Calculated properties

the gas-phase dissociative electron attachment e⁻ + Si(vinyl)F3 → SiF3⁻ + C2H3
functional: ωB97M-V//ωB97X-D3(BJ)
remark: not checked against measurements
minimum energy thermochemically required for the reaction at 0 K: 2.15 eV

Si (space group Fd-3m), ordered alloy with As on 1 of 8 Si sites, charge-neutral Si7As cell with P-43m symmetry, under [111] uniaxial tensile stress, remaining stresses zero
functional: GGA-PBEsol
σ_true at 1% tensile strain: 1.03 GPa
σ_true at 2.5% tensile strain: 2.64 GPa
σ_true at 5% tensile strain: 5.45 GPa
σ_true at 7.5% tensile strain: 8.55 GPa
σ_true at 10% tensile strain: 11.1 GPa
σ_true at 12.5% tensile strain: 12.8 GPa

ZrRhSn (space group P-62m), r2SCAN-optimized geometry
functional: r²SCAN with spin–orbit coupling + Boltzmann transport with a constant relaxation time
remark: the same calculation in r2SCAN missed its lab check on Hall coefficients for a constant mean free path; so anisotropic that a polycrystal's value can lie far from the mean
ordinary R_H at 295 K (H ∥ a, low-field limit, negative if electron-like): 11.1 ×10⁻¹⁰ m³/C
R_H (ordinary, B → 0, B ∥ c, T = 295 K, negative if electron-like): 24.1 ×10⁻¹⁰ m³/C
ordinary ⟨R_H⟩ (295 K, B → 0, orientation average): 15.4 ×10⁻¹⁰ m³/C

monoclinic HfO2, interstitial Ru, net magnetization 1 μB (q = +3), 2 μB (q = +2)
functional: r²SCAN
remark: a lower electronic state was found; the spin is unsure; the host also self-traps holes; such energies were too low in their lab check
vertical optical ionization energy, hole to the valence band, initial charge state +3: 3.12 eV

filled β-Mn-type Mo3Pt2N, r2SCAN-optimized geometry
functional: LAK + Boltzmann transport with a constant mean free path
remark: the same calculation in r2SCAN missed its lab check
normal Hall coefficient at 295 K (low field, negative for n-type conduction): 1.32 ×10⁻¹⁰ m³/C

hexagonal La2O3 (space group P-3m1), vacancy of La, charge 0, spin 1/2, about C1 symmetry
functional: r²SCAN on HSE06 geometries
remark: a lower, rearranged state exists; the state is in doubt
total net spin on lanthanum atoms: 0.00 electrons
total net spin on oxygen atoms: 1.00 electrons

SiH3Cl/TiN(100) adsorption system with a bare substrate, non-dissociative adsorption, θ = 0.86 nm⁻²
functional: rev-vdW-DF2
remark: the same calculation in r2SCAN+rVV10 missed its lab check; the program warned about an electronic state; at best metastable, as a reacted form is lower in r2SCAN+rVV10
ΔE_ads (negative means binding): -0.68 eV

AlN, antisite N on the Al sublattice, charge -1, spin 1/2, about Cs symmetry, nucleus: Al with 4 N at 1.89 to 1.90 Å, 5.89 Å from the atom with the most spin, mean of 2 alike
functional: r²SCAN on HSE06 geometries
²⁷Al C_Q: 1.77 MHz
spin-up minus spin-down electron count in the atom's Voronoi cell: 0.001 electrons

SiF2N(CH3)2* → N(CH3)2* + SiF2* reaction on nickel-terminated δ-Ni2Si(100) (axes b < a < c)
functional: harmonic transition-state theory on rev-vdW-DF2
remark: this method missed its lab check on barriers; a lower minimum than the products' lies just after the saddle
log₁₀(k_−1/s⁻¹), reverse step, per site with θ = 1 for each reacting adsorbate, T = 300 °C: 8.0

rocksalt-structured MgO/BeO superlattice with (111) interfaces, period of 5 + 1 cation planes, relaxed to zero stress
functional: GGA-PBEsol
remark: not checked against measurements
energy with respect to 0.833 rock-salt MgO + 0.167 wurtzite BeO: 143.1 meV per formula unit

bare a-InGaZnO4, etch step COF2(g) → COF (on 1 Ga and 1 O) + F (on 2 Zn) (COF2 breaking its C-F bond), 1.16 nm² supercell
functional: r²SCAN+rVV10
remark: not checked against measurements; a higher saddle may lie on the way; one patch of a glass that a learned potential made; the path starts from an adduct; the saddle covers only a later part of the step; the saddle covers only part of the step
reverse barrier: 0.74 eV

aqueous cleavage of the Si-O bond of SiH-O at a corner of the cage Si4O6, whose other corners bear H (a cluster model of hydrogen silsesquioxane) by H3PO4, extra explicit waters: 3, etchant: 1 M, mechanism: associative
functional: PBE0-D3(BJ)/SMD//B3LYP-D4
remark: this method missed its lab check
Gibbs energy of activation at 25 °C taken as the largest increase from the reactants or any preceding minimum: 37.9 kJ/mol
per-bond log10 TST rate (rate in s⁻¹) for 1 M etchant at T = 25 °C: 6.2

GaAs (F-43m) with Se on 3.12% of the As sites (6.9×10²⁰ cm⁻³), periodic array of neutral dopants, at the undoped r2SCAN lattice, no spin-orbit coupling
functional: HSE06 on r²SCAN geometries
remark: not checked against measurements
VBM energy of the doped crystal relative to the pristine VBM, after alignment at the host cores: -0.075 eV
VBM spectral weight: 99 %
Se-projected weight of the valence-band edge: 1.6 %
CBM shift upon doping, with host-core alignment: -0.127 eV
conduction-band-edge spectral weight after doping: 91 %
projection of the CBM state onto Se: 2.8 %

the reaction CH2CC* → CHCC* + H* on Al/Co-terminated CoAl(110)
functional: harmonic transition-state theory on optB88-vdW//rev-vdW-DF2
remark: the same calculation in rev-vdW-DF2 missed its lab check on barriers
200 °C forward rate constant, log10(k/s⁻¹): 3.4
300 °C forward rate constant, log10(k/s⁻¹): 4.9
400 °C forward rate constant, log10(k/s⁻¹): 6.0
log₁₀(k_−1/s⁻¹), reverse step, per site with θ = 1 for each reacting adsorbate, T = 300 °C: 5.2

bare Mo(110) surface, reaction Mo(NtBu)2(NMe2)2 → Mo(NtBu)(NMe2)2* + NtBu* (Mo(NtBu)2(NMe2)2 = bis(tert-butylimido)bis(dimethylamido)molybdenum) at a full inhibitor layer of acetylacetone (enol) (bound by Hacac → C5H7O2* + ½ H2; 3.3 per nm²), 1.54 nm² surface unit cell
functional: rev-vdW-DF2//r²SCAN+rVV10
remark: not checked against measurements; from a constrained structure, not a true saddle; its electronic state is in doubt; the inhibitors move aside, over an unknown barrier
transition-state energy relative to the separated reactants: 6.21 eV
activation barrier from the adsorbed state: 6.86 eV
TS energy on the inhibited surface relative to that on the uninhibited surface, each at its best site: 10.42 eV

BN (space group F-43m), H-on-N substitution, +2 charge state, 1 × 10²⁰ defects per cm³, at 300 K within the relaxation time approximation, excluding scattering by free carriers
functional: r²SCAN + T-matrix and Boltzmann transport
remark: this method missed its lab check on dopants that give free carriers; the defect's scattering is probably a little low
cut-off frequency below which phonon modes account for 50% of the lattice heat conduction: 6.1 THz
phonon mean free path at 50% cumulative thermal conductivity: 450 nm

Si substituting for Ni at the Σ5 (210)[001] symmetric tilt grain boundary in fluorite NiSi2, one antisite atom per 1.30 nm²
functional: GGA-PBEsol
remark: not checked against measurements; the fracture surfaces are metastable; the cut leaves faces that lie above the crystal's plain ones
E_seg(free surface) − E_seg(interface) per antisite atom in the Rice-Wang model, with E_seg negative if bound and the most stable site on either fracture surface: -0.88 eV

ZnO, Sn-on-Zn substitution, charge +1, spin 1/2, about C3v symmetry, nucleus: O with 4 Zn at 1.97 to 2.02 Å, 3.17 Å from the atom with the most spin
functional: HSE
remark: probably depends on the cell's size
p-orbital spin population in the atom's PAW sphere: 0.006 electrons

amorphous SiO2 of low density, one H2 molecule, at one cell's lowest site, centred 3.11 Å from the nearest atom of the undisturbed glass, closest contact H to O 2.77 Å
functional: PBE0-D3(BJ) on r²SCAN+rVV10 geometries
remark: not checked against measurements; the glass is a bond-switching model
solution energy (relative to the free gas, negative if bound): -0.15 eV

a-In-Ga-O (cation ratio In:Ga = 1:2), O atom (neighbours Ga at 2.03 Å (which has 5 O), Ga at 2.07 Å (4 O), In at 2.13 Å (5 O), In at 2.24 Å (4 O); 2.48 Å from the defect) at an O vacancy holding one H (charge 0; as H on metal; the missing O was bonded to 3 In and 1 Ga; nearest metals Ga at 1.8 Å, In at 2.2 Å, In at 2.4 Å, In at 2.8 Å and Ga at 3.0 Å)
functional: LAK on r²SCAN geometries
remark: a learned potential made the glass; this form is never the stable one in HSE06
spin-up minus spin-down s-electron count in the atomic PAW sphere: 0.006 electrons
p-orbital spin population in the atom's PAW sphere: 0.048 electrons

tetragonal P42/nmc phase of HfO2 with Gd (12.5% of cation sites) and Ti (6.25% of cation sites), charge-balanced by vacancies on 3.12% of the O sublattice, zero pressure, one Hf26Gd4Ti2O62 SQS
functional: HSE
remark: not checked against measurements; the tetragonal cell is distorted, and is tetragonal only on average; nearer to cubic than to tetragonal; 4f levels left out
computed band-gap energy (counting any defect levels): 4.82 eV

wet-etch step in which aqueous HF2⁻ breaks the Si-O bond of the SiO2 cluster model SiF3-OSi(OH)3, extra explicit waters: 3, etchant: 1 M, mechanism: associative
functional: ωB97M-V/SMD//B3LYP-D4
remark: this method missed its lab check
gas-phase electronic contribution to the activation free energy at 25 °C: 59.2 kJ/mol
solvation part of ΔG_act (continuum model, T = 25 °C): -41.5 kJ/mol
ΔZPE term of the free-energy barrier ΔG‡ at 25 °C: 1.3 kJ/mol
ΔH‡_thermal (25 °C, excl. ZPE): -1.8 kJ/mol
entropic contribution (−TΔS‡) to the Gibbs free energy of activation at 25 °C: 6.5 kJ/mol

amorphous In-Ga-Zn oxide (In:Ga:Zn = 4:1:1), O atom (neighbours Ga at 1.91 Å (which has 4 O), Zn at 2.04 Å (4 O), In at 2.14 Å (5 O), In at 2.21 Å (6 O); 3.8 Å from the defect) at an O vacancy (charge +2; the missing O was bonded to 2 In, 1 Ga and 1 Zn; nearest metals Ga at 2.3 Å, In at 2.3 Å, In at 2.5 Å, Zn at 2.7 Å and In at 3.6 Å)
functional: r²SCAN
remark: not checked against measurements; a learned potential made the glass; includes a lasting rearrangement of the glass; without the cell's charged background, about 0.2 eV higher per unit of positive charge; with the core hole its sign may differ
ΔE_B(O 1s, initial state) with respect to the pristine-film O average: 0.70 eV
O 1s binding energy shift in the initial-state approximation, relative to the same atom without the defect: 0.68 eV

gaseous MoCl4Br, name: bromotetrachloromolybdenum
functional: PBE0-D3(BJ)//ωB97X-D3(BJ)
remark: not checked against measurements
vertical ionisation energy (VIE): 9.14 eV
AIE: 9.08 eV
vertical EA: 3.73 eV
electron affinity (adiabatic): 4.12 eV
negative-ion vertical detachment energy: 4.23 eV